Computed values

At the r2SCAN level, Sr8V8O23 (I4/mmm) (remark: the magnetic order is undecided) shows a net magnetic moment μ of 0.10 μ_B/atom.